Calculated properties

ScLuGa2O6 (space group P-3m1), at 5 GPa by DFT-PBEsol -> volume 11 Å³/atom
GaAlPSb (space group P3m1), +3% biaxial (0001) strain at constant perpendicular cell length by DFT-PBEsol -> energy relative to the unstrained cell 17.98 meV/atom, mean in-plane stress, positive in tension 3.920 GPa
SnGeSi14 (space group P-42m), +4.5% uniaxial strain along [001], other dimensions held by DFT-PBEsol -> calculated smallest direct gap 0.154 eV
NbMoS4 (space group P-6m2) by r2SCAN+rVV10 -> volume 19 Å³/atom
PtCoB2 (space group I-4m2) by PET-OMat-S (machine-learned potential) -> shear modulus (Hill average) 41.52 GPa, Young's modulus (Hill average) 118.7 GPa, elastic constant C11 369.7 GPa, elastic constant C12 185.8 GPa, elastic constant C13 263.2 GPa, elastic constant C33 391.7 GPa
In2S3 (space group R-3m), +1.5% biaxial strain in the (0001) plane, other dimensions held by r2SCAN+rVV10 -> lowest optical phonon at the zone centre (negative if imaginary) -96.56 cm⁻¹
CaCdBr4 (space group P2/m), uniaxial strain ε = +3% along [001] by HSE06@PBE -> calculated smallest direct gap 4.061 eV
ordered Ta0.5Nb0.5Re (space group P2/m) by rev-vdW-DF2 -> calculated band gap 0.0 eV
hcp Sc (space group P63/mmc) by PET-MAD-S 1.6 (machine-learned potential) -> shear modulus (Hill average) 34.80 GPa, Young's modulus (Hill average) 84.08 GPa, elastic constant C11 97.10 GPa, elastic constant C12 26.80 GPa, elastic constant C13 24.17 GPa, elastic constant C33 88.11 GPa [experiment: shear modulus 28.8 GPa (hcp, polycrystal), Young's modulus 75.2 GPa (α, hcp, 300 K), C11 99.3 GPa (single crystal), C12 39.7 GPa (single crystal), C13 29.4 GPa (α, close-packed hexagonal, single crystal, 300 K), C33 105.1 GPa (α, close-packed hexagonal, single crystal, 300 K)]
ordered Ga0.75Al0.25P (space group P3m1) by DFT-PBEsol -> lowest optical phonon at the zone centre (negative if imaginary) 62.23 cm⁻¹, mean electronic relative permittivity 9.912, long-wavelength refractive index (mean over directions) 3.148
Hf2Ti3SiCN3 (space group Imm2), 4.5 GPa by DFT-PBE -> density of states within about 0.2 eV of the Fermi level 0.406 states/eV per atom
FePt4Co3 (space group P-4m2), +0.75% biaxial strain in the (001) plane by EAM (force field) -> volume 13 Å³/atom